Computed values

Crystal & System & Method & Remark & Result \\
\hline
the aqueous cleavage of the Si-Ge bond of SiH2F-GeH3 (a cluster model of SiGe) by HF2⁻ & 3 further explicit waters, etchant at 1 mol/L, associative path & r2SCAN-D4/SMD//B3LYP-D4 & this method missed its lab check; no saddle was found, so a constrained structure stands in for it & Gibbs free energy change at 25 °C from the separated reactants to transition state 1 (Si-F bond-forming step) 30.4 kJ/mol \\
H$_{3}$O⁺-assisted cleavage of the Sn–O bond by HF in water for the Sn(OH)$_{2}$F-OSn(OH)$_{3}$ cluster model of SnO$_{2}$ & 3 further explicit waters, etchant at 1 mol/L, its parts already together, a path on which the metal first binds the new group & r2SCAN-D4/SMD//B3LYP-D4 & this method missed its lab check; the vibrations don't confirm a saddle; includes the metal's uptake of water; the metal may hold too few waters; forms with a further bridge, which can be much lower, were left out & first transition-state Gibbs energy referenced to infinitely separated reactants (tin–fluorine bond formation and 2 hydrogen transfers, 25 °C) -89.8 kJ/mol \\
Si–O bond cleavage in Si(OSiH$_{3}$)$_{2}$(OH)-OSiH$_{3}$ (SiO$_{2}$ cluster model) by acetic acid in aqueous solution & 3 further explicit waters, etchant at 1 mol/L, associative path & LC-ωPBE-D3(BJ)/SMD//B3LYP-D4 & this method missed its lab check; in ωB97M-V/SMD it lies below a neighboring minimum, so is no barrier from that side & first transition-state Gibbs energy referenced to infinitely separated reactants (silicon–oxygen bond formation and 2 hydrogen transfers, 25 °C) 71.5 kJ/mol; Gibbs energy ΔG of transition state 2 (transfer of hydrogen) relative to the infinitely separated reactants at 25 °C 68.8 kJ/mol \\
the aqueous cleavage of the Si-Ge bond of SiH2F-GeH3 (a cluster model of SiGe) by F⁻ & 3 further explicit waters, etchant at 1 mol/L, associative path & ωB97M-V/SMD//B3LYP-D4 & this method missed its lab check; no saddle was found, so a constrained structure stands in for it; in ωB97M-V/SMD it lies below a neighboring minimum, so is no barrier from that side & Gibbs free energy change at 25 °C from the separated reactants to transition state 1 (Si-F bond-forming step) 30.1 kJ/mol \\